DFT results

Task: estimate the r²SCAN result for ZnBeS2 (space group Pmc21).
Answer: bulk modulus B<sub>0</sub> 87 GPa